DFT results

Task: estimate the Boltzmann equation in r2SCAN result for La3Ga5O12 [#230].
Answer: mean ratio of phonon line width to phonon frequency at 300 K (DFT-BTE, r2SCAN) 1.89 %

Task: estimate the r2SCAN+rVV10 result for La3Au3Sb4 [#220].
Answer: density 9.47 g/cm³, formation energy with respect to competing phases -71 meV per atom and atomization energy per atom 4.62 eV/atom

Q: What does r2SCAN give for Pt2PI [#115]?
A: The computed Eg is 0.00 eV.

Q: What does r2SCAN+rVV10 give for ZnGeAs2 [#26]?
A: The formation enthalpy is -0.19 eV/atom.
When ZnGeAs2 (I-42d) is measured, the formation enthalpy is -73.2 kJ/mol.